First-principles data

the fourth transition state in the aqueous cleavage of the Si-Si bond of SiH2(SiH3)-SiH3 (a cluster model of silicon) by F⁻ (6 further explicit waters, etchant at 1 mol/L, associative path; at this point: 2 H transfers) was studied in B3LYP-D4/C-PCM, where its Si–Si distance to the leaving group equals 4.011 Å and its modulus of the imaginary frequency ωi equals 1280 1/cm.

K migration by the vacancy mechanism in Os (space group P63/mmc) (on Os's site, paired with a vacancy of Os) was studied in PBEsol on r2SCAN geometries (remark: the same calculation in r2SCAN missed its lab check on differences between solutes), where its Q with thermal equilibrium vacancies equals 5.22 eV and its Ea for diffusion at constant cv equals 1.74 eV.

La on C's site in 4H-SiC (space group P63mc) (4H polytype, hexagonal (h) C site, charge +3, La relaxed off the site, no free-carrier scattering, 1e20 defects/cm³, averaged over directions) was studied in HSE06 (partly with r2SCAN force constants) + T-matrix and Boltzmann transport (remark: the same calculation in r2SCAN missed its lab check on dopants that give free carriers; the defect's scattering is probably a little low; from a small supercell, whose images affect the defect strongly), where its 200 K lattice thermal conductivity equals 146 W/(m·K), its 400 K lattice thermal conductivity equals 85.3 W/(m·K) and its 600 K lattice thermal conductivity equals 65.7 W/(m·K).

Within r2SCAN+rVV10, the reaction Ca* + PMe3(g) → Ca(PMe3)* at a top Ca atom (originally bonded to 7 F) on (111) surface of CaF2 (1.52 nm² slab cell) (remark: not checked against measurements) is found to have a reaction energy of the ligand uptake step of -0.60 eV.

Within r2SCAN+rVV10, the reaction O-H* + AlMe3 → O-AlMe2* + CH4 (first ligand exchange) on SiO2(101) in the α-cristobalite structure, with 2.4 trimethylsilyl ether (OSiMe3) groups and 2.4 OH per nm² (A_cell = 1.63 nm²) is found to have a highest occupied level of the slab relative to the vacuum level before the reaction of -6.86 eV, a vacuum-referenced LUMO level of the slab prior to the reaction of -0.95 eV and a transition-state shift in the cell's outward dipole with respect to the surface before the reaction step of -0.14 e Å.

Within DD-r2SCAN, rhenium on the aluminum site in α-Al2O3 (space group R-3c, #167) (total magnetic moment 1 μB for q = +3 and 2 μB for q = +2) (remark: the carrier changes its orbital on the way; from an extrapolated curve; such barriers missed their lab check, and real ones can be far lower) is found to have a classical barrier for hole capture at charge state +2 (configuration-coordinate diagram) of 0.08 eV.

N/Nb(110) with 13.0 N atoms nm⁻² adsorbed on the originally clean surface (0.92 nm² slab cell) was studied in r2SCAN+rVV10 (remark: a rebuilt layer, which a real surface needn't reach; from a provisional projection), where its mean N–Nb pair ICOHP for added N located more than 0.6 Å below the topmost of its 6 bonded Nb equals -3.48 eV and its ICOBI_avg(N–Nb) for introduced N bound to 6 Nb (the highest of them more than 0.6 Å above that N) equals 0.47.

A surface C atom (bonded to 3 C, and to C of the adsorbate; level with the adsorbate-free surface's top heavy atom) beside reacted acetic acid (split into C2H3O2 (on C) and H (on C)) on symmetrically dimerized bare diamond(100)(2×1) surface (θ = 0.99 nm⁻²) was studied in r2SCAN ΔSCF on r2SCAN+rVV10 geometries (remark: other products may be lower), where its C 1s binding energy (referenced to the vacuum level of the adsorbate-free surface, calibrated to one measured line) equals 290.38 eV, its C 1s chemical shift referenced to the substrate's own C 1s line equals -0.57 eV, its initial-state term of ΔEB(C 1s) relative to the substrate line equals -0.69 eV and its final-state term of ΔEB(C 1s) relative to the substrate peak equals 0.12 eV.